Formula	Symmetry	Method	Average electron effective mass [m_0]
KThCl5	C2/c	r2SCAN+rVV10	16.00
PbCPH6Cl3	Pm	r2SCAN+rVV10	0.36
CsInP$_{2}$Se$_{7}$	C2, no. 5	r2SCAN+rVV10	1.00
Pt(NH$_{3}$)$_{2}$(OH)$_{2}$Cl$_{2}$	P2$_{1}$/m, no. 11	r2SCAN+rVV10	2.50
Sb$_{3}$O(PO$_{4}$)$_{3}$	P2$_{1}$/m, no. 11	r2SCAN meta-GGA	1.00
Ba$_{2}$Sn$_{3}$Sb$_{6}$	Pnma, no. 62	r2SCAN+rVV10	0.35
Tl$_{9}$CeTe$_{6}$	I4/m, no. 87	r2SCAN+rVV10	0.22
Rb$_{2}$KVCl$_{6}$	C2/m, no. 12	r2SCAN+U+rVV10	14.00